formula & case & functional & remark & attractive interaction energy with a neighbouring Zr vacancy (negative if repulsive) [eV] \\
\hline
rhenium in place of an zirconium atom in amorphous ZrB2 & mean over sites & r²SCAN & not checked against measurements; a learned potential made the glass; sites were chosen for an easy hop of the host's atom & 0.11 \\
potassium in place of an zirconium atom in amorphous ZrB2 & mean over sites & PBEsol on r²SCAN geometries & not checked against measurements; a learned potential made the glass; sites were chosen for an easy hop of the host's atom & 0.50 \\